Pt5GaP [P4/mmm] / r²SCAN / unscreened plasma energy of free electrons: 2.97 eV / least unscreened plasma energy over polarisations: 2.78 eV / lowest plasmon: 13.43 eV / sunlight absorbed by an opaque piece: 41 % / daylight through a 10 nm film: 13 % / width of hyperbolic range: 0.00 eV
tetragonal In2ScLa [P4/mmm, tetragonal] / r²SCAN / unscreened plasma energy of free electrons: 3.53 eV / least unscreened plasma energy over polarisations: 2.91 eV / lowest plasmon: 11.97 eV / plasmonic quality −ε1/ε2 at 633 nm: 0.07 / sunlight absorbed by an opaque piece: 41 % / daylight through a 10 nm film: 21 %
monoclinic Al7Au4La3 [C2/m, monoclinic] / r²SCAN / unscreened plasma energy of free electrons: 3.24 eV / least unscreened plasma energy over polarisations: 2.52 eV / lowest plasmon: 13.62 eV / plasmonic quality −ε1/ε2 at 633 nm: 0.20 / sunlight absorbed by an opaque piece: 39 % / daylight through a 10 nm film: 23 %
cubic PtPd6Li [Fm-3m, cubic] / r²SCAN / unscreened plasma energy of free electrons: 5.82 eV / lowest plasmon: 7.52 eV / plasmonic quality −ε1/ε2 at 633 nm: 1.4 / sunlight absorbed by an opaque piece: 22 % / daylight through a 10 nm film: 28 % / mean interband ε2 from 800 to 2500 nm: 58
hexagonal AlNiGd [P-62m, hexagonal] / r²SCAN / unscreened plasma energy of free electrons: 3.30 eV / least unscreened plasma energy over polarisations: 2.59 eV / lowest plasmon: 14.39 eV / plasmonic quality −ε1/ε2 at 633 nm: 0.02 / sunlight absorbed by an opaque piece: 41 % / daylight through a 10 nm film: 23 %
tetragonal In6NiY [P4/mmm, tetragonal] / r²SCAN / unscreened plasma energy of free electrons: 4.54 eV / lowest plasmon: 12.12 eV / plasmonic quality −ε1/ε2 at 633 nm: 0.10 / sunlight absorbed by an opaque piece: 34 % / daylight through a 10 nm film: 14 % / width of hyperbolic range: 0.00 eV
tetragonal Al8CoHf2 [P4/mmm, tetragonal] / r²SCAN / unscreened plasma energy of free electrons: 4.57 eV / least unscreened plasma energy over polarisations: 2.46 eV / lowest plasmon: 17.09 eV / plasmonic quality −ε1/ε2 at 633 nm: 0.04 / sunlight absorbed by an opaque piece: 41 % / daylight through a 10 nm film: 26 %
orthorhombic Zn8Y3 [Immm, orthorhombic] / r²SCAN / unscreened plasma energy of free electrons: 5.18 eV / least unscreened plasma energy over polarisations: 4.63 eV / lowest plasmon: 12.97 eV / plasmonic quality −ε1/ε2 at 633 nm: 1.0 / sunlight absorbed by an opaque piece: 34 % / daylight through a 10 nm film: 48 %
tetragonal PtPd4Sc5 [P4/mmm, tetragonal] / r²SCAN / unscreened plasma energy of free electrons: 6.34 eV / least unscreened plasma energy over polarisations: 5.86 eV / lowest plasmon: 10.81 eV / plasmonic quality −ε1/ε2 at 633 nm: 0.98 / sunlight absorbed by an opaque piece: 37 % / daylight through a 10 nm film: 58 %
tetragonal Zn4Ag2Y [I4/mmm, tetragonal] / r²SCAN / unscreened plasma energy of free electrons: 5.26 eV / least unscreened plasma energy over polarisations: 4.95 eV / lowest plasmon: 11.64 eV / plasmonic quality −ε1/ε2 at 633 nm: 0.18 / sunlight absorbed by an opaque piece: 37 % / daylight through a 10 nm film: 23 %
SrZn2Si2 [P21/m] / r²SCAN / unscreened plasma energy of free electrons: 3.44 eV / least unscreened plasma energy over polarisations: 1.43 eV / lowest plasmon: 13.76 eV / sunlight absorbed by an opaque piece: 47 % / daylight through a 10 nm film: 20 % / width of hyperbolic range: 0.01 eV
rhombohedral Al6AuTb2Si4 [R-3m, rhombohedral] / r²SCAN / unscreened plasma energy of free electrons: 4.14 eV / least unscreened plasma energy over polarisations: 1.45 eV / lowest plasmon: 15.65 eV / sunlight absorbed by an opaque piece: 48 % / daylight through a 10 nm film: 24 % / width of hyperbolic range: 0.42 eV
Sc5BSe4 [I4/m] / r²SCAN / unscreened plasma energy of free electrons: 3.60 eV / least unscreened plasma energy over polarisations: 3.35 eV / lowest plasmon: 1.20 eV / width of clear window above plasmon: 0.00 eV / sunlight absorbed by an opaque piece: 63 % / daylight through a 10 nm film: 49 %
orthorhombic SnZn5Sc2 [Cmcm, orthorhombic] / r²SCAN / unscreened plasma energy of free electrons: 3.27 eV / least unscreened plasma energy over polarisations: 1.94 eV / lowest plasmon: 13.40 eV / plasmonic quality −ε1/ε2 at 633 nm: 0.11 / sunlight absorbed by an opaque piece: 42 % / daylight through a 10 nm film: 27 %
monoclinic AsSe5 [Cm, monoclinic] / r2SCAN+rVV10 / unscreened plasma energy of free electrons: 2.90 eV / least unscreened plasma energy over polarisations: 1.20 eV / lowest plasmon: 19.83 eV / sunlight absorbed by an opaque piece: 57 % / daylight through a 10 nm film: 30 % / width of hyperbolic range: 0.27 eV
La2Zn2N3 [C2/m] / r²SCAN / unscreened plasma energy of free electrons: 2.85 eV / least unscreened plasma energy over polarisations: 1.43 eV / lowest plasmon: 12.47 eV / interband onset: 1.11 eV / sunlight absorbed by an opaque piece: 68 % / daylight through a 10 nm film: 60 %
monoclinic Ga2PdLa8 [C2/m, monoclinic] / r²SCAN / unscreened plasma energy of free electrons: 2.11 eV / least unscreened plasma energy over polarisations: 1.78 eV / lowest plasmon: 10.94 eV / plasmonic quality −ε1/ε2 at 633 nm: 0.33 / sunlight absorbed by an opaque piece: 35 % / daylight through a 10 nm film: 20 %
Cs2Zn3ScF12 [R-3m] / r²SCAN / unscreened plasma energy of free electrons: 1.35 eV / least unscreened plasma energy over polarisations: 0.09 eV / lowest plasmon: 1.22 eV / width of clear window above plasmon: 6.85 eV / sunlight absorbed by an opaque piece: 86 % / daylight through a 10 nm film: 95 %
orthorhombic AlIrSr [Pbcm, orthorhombic] / r²SCAN / unscreened plasma energy of free electrons: 2.99 eV / least unscreened plasma energy over polarisations: 1.73 eV / lowest plasmon: 10.98 eV / sunlight absorbed by an opaque piece: 47 % / daylight through a 10 nm film: 24 % / width of hyperbolic range: 0.08 eV
orthorhombic Fe5V3 [Cmmm, orthorhombic] / r²SCAN / unscreened plasma energy of free electrons: 4.43 eV / least unscreened plasma energy over polarisations: 4.02 eV / lowest plasmon: 7.10 eV / sunlight absorbed by an opaque piece: 42 % / daylight through a 10 nm film: 20 % / width of hyperbolic range: 0.00 eV
tetragonal Cu3Pt12W [P4/mmm, tetragonal] / r²SCAN / unscreened plasma energy of free electrons: 3.60 eV / least unscreened plasma energy over polarisations: 3.04 eV / plasmonic quality −ε1/ε2 at 633 nm: 0.62 / sunlight absorbed by an opaque piece: 28 % / daylight through a 10 nm film: 17 % / width of hyperbolic range: 0.00 eV
hexagonal In4Pd2Y3 [P-6, hexagonal] / r²SCAN / unscreened plasma energy of free electrons: 3.10 eV / least unscreened plasma energy over polarisations: 1.83 eV / lowest plasmon: 12.72 eV / sunlight absorbed by an opaque piece: 44 % / daylight through a 10 nm film: 22 % / width of hyperbolic range: 0.14 eV
cubic SnCoGe [F-43m, cubic] / r²SCAN / unscreened plasma energy of free electrons: 5.23 eV / lowest plasmon: 16.97 eV / sunlight absorbed by an opaque piece: 45 % / daylight through a 10 nm film: 20 % / mean interband ε2 from 800 to 2500 nm: 20
cubic GaCr6Si [Pm-3, cubic] / r²SCAN / unscreened plasma energy of free electrons: 2.67 eV / lowest plasmon: 20.07 eV / sunlight absorbed by an opaque piece: 43 % / daylight through a 10 nm film: 17 % / mean interband ε2 from 800 to 2500 nm: 37
Sc2Ni2Rh4B [I4/mmm] / r²SCAN / unscreened plasma energy of free electrons: 4.32 eV / least unscreened plasma energy over polarisations: 3.71 eV / lowest plasmon: 10.74 eV / sunlight absorbed by an opaque piece: 43 % / daylight through a 10 nm film: 17 % / width of hyperbolic range: 0.00 eV
rhombohedral Pt8La3Ge [R3m, rhombohedral] / r²SCAN / unscreened plasma energy of free electrons: 2.87 eV / least unscreened plasma energy over polarisations: 2.81 eV / lowest plasmon: 12.02 eV / sunlight absorbed by an opaque piece: 45 % / daylight through a 10 nm film: 20 % / width of hyperbolic range: 0.00 eV
tetragonal Zr2HfMg2 [I4/mmm, tetragonal] / r²SCAN / unscreened plasma energy of free electrons: 3.86 eV / least unscreened plasma energy over polarisations: 2.95 eV / lowest plasmon: 14.76 eV / plasmonic quality −ε1/ε2 at 633 nm: 0.26 / sunlight absorbed by an opaque piece: 37 % / daylight through a 10 nm film: 19 %
hexagonal Ga6YCa2 [P6/mmm, hexagonal] / r²SCAN / unscreened plasma energy of free electrons: 3.56 eV / lowest plasmon: 13.44 eV / plasmonic quality −ε1/ε2 at 633 nm: 0.04 / sunlight absorbed by an opaque piece: 51 % / daylight through a 10 nm film: 34 % / width of hyperbolic range: 0.00 eV
monoclinic La6Ge2Se3S [C2/m, monoclinic] / r2SCAN+rVV10 / unscreened plasma energy of free electrons: 3.37 eV / least unscreened plasma energy over polarisations: 3.26 eV / lowest plasmon: 11.75 eV / sunlight absorbed by an opaque piece: 65 % / daylight through a 10 nm film: 54 % / width of hyperbolic range: 0.00 eV
tetragonal Ru2HoSi2 [I4/mmm, tetragonal] / r²SCAN / unscreened plasma energy of free electrons: 4.74 eV / least unscreened plasma energy over polarisations: 4.27 eV / lowest plasmon: 18.37 eV / sunlight absorbed by an opaque piece: 48 % / daylight through a 10 nm film: 30 % / width of hyperbolic range: 0.00 eV
hexagonal Ni2ScCaAs2 [P6_3/mmc, hexagonal] / r²SCAN / unscreened plasma energy of free electrons: 3.56 eV / least unscreened plasma energy over polarisations: 3.21 eV / lowest plasmon: 15.51 eV / sunlight absorbed by an opaque piece: 57 % / daylight through a 10 nm film: 32 % / width of hyperbolic range: 0.00 eV
cubic RuNiHfSc [F-43m, cubic] / r²SCAN / unscreened plasma energy of free electrons: 5.09 eV / lowest plasmon: 12.96 eV / sunlight absorbed by an opaque piece: 45 % / daylight through a 10 nm film: 35 % / mean interband ε2 from 800 to 2500 nm: 30